Simulation summary

Crystal & Case & Method & Remark & Enthalpy of the singlet transition state relative to the separated reactants at 298 K [kJ mol⁻¹] \\
\hline
gas-phase conversion of SnCl4 to SnBrCl3 via protonolysis by HBr with release of HCl & - & r²SCAN-D4//ωB97X-D3(BJ) & the same calculation in ωB97M-V missed its lab check on activation energies & 46.5 \\
the gas-phase oxidative addition Pt(CH2CHCH2)2 + GeH4 → PtH(CH2CHCH2)2(GeH3) & - & ωB97M-V//ωB97X-D3(BJ) & this method missed its lab check on activation energies & 30.3 \\
the gas-phase protolysis Pt(CH3)2CpF + HF → Pt(CH3)CpF2 + CH4 & - & PW6B95-D3(BJ)//ωB97X-D3(BJ) & the same calculation in ωB97M-V missed its lab check on activation energies; part of the path wasn't followed, so the barrier may be higher & 153.1 \\
gas-phase conversion of MoO(OH)Cl3 to MoO(OH)2Cl2 via protonolysis by H2O with release of HCl & - & PW6B95-D3(BJ)//ωB97X-D3(BJ) & the same calculation in ωB97M-V missed its lab check on activation energies & 3.2 \\
the gas-phase protolysis Pt(CH3)2(cod) + HBr → Pt(CH3)(cod)Br + CH4 & cod: 1,5-cyclooctadiene & r²SCAN-D4//ωB97X-D3(BJ) & the same calculation in ωB97M-V missed its lab check on activation energies & 12.4 \\
the gas-phase reaction CoCp(CO)2 + SiH(OSiH3)3 → CoH(CO)2 + Si(OSiH3)3(cyclo[CHCHCHCHCH]) & second reactant: a molecular model of a hydride; surface modeled: silica & PBE0-D3(BJ)//ωB97X-D3(BJ) & not checked against measurements; spin-contaminated & 187.0 \\
the gas-phase protolysis Al(CH3)2Cl + H2O2 → Al(CH3)(OOH)Cl + CH4 & - & ωB97M-V//ωB97X-D3(BJ) & this method missed its lab check on activation energies & -3.7 \\
gas-phase protolysis Pt(CH3)CpI2 + HI → PtCpI3 + CH4 & - & PW6B95-D3(BJ)//ωB97X-D3(BJ) & the same calculation in ωB97M-V missed its lab check on activation energies & 130.1 \\
gas-phase ligand-exchange reaction RhCl3 + SiH(CH3)3 → RhHCl2 + SiCl(CH3)3 & - & r²SCAN-D4//ωB97X-D3(BJ) & not checked against measurements; the saddle lies below the separated products; a ground state's spin is unsure & -141.3 \\
the gas-phase ligand exchange Ti(N(CH3)2)2Cl2 + Si2H6 → TiH(N(CH3)2)Cl2 + CH3N(CH3)SiH2SiH3 & - & PBE0-D3(BJ)//ωB97X-D3(BJ) & not checked against measurements; the saddle lies below the separated products & 40.7 \\
the gas-phase protolysis Ir(EtCp)(CO)2 + CH3OH → Ir(CH3O)(CO)2 + EtCpH & EtCpH: 1-ethylcyclopentadiene & PW6B95-D3(BJ)//ωB97X-D3(BJ) & the same calculation in ωB97M-V missed its lab check on activation energies; the saddle lies below the separated products; part of the path wasn't followed, so the barrier may be higher & 99.1 \\
gas-phase ligand-exchange reaction HfH3F + SiH4 → HfH4 + SiH3F & - & PW6B95-D3(BJ)//ωB97X-D3(BJ) & not checked against measurements; the saddle lies below the separated products & 98.8 \\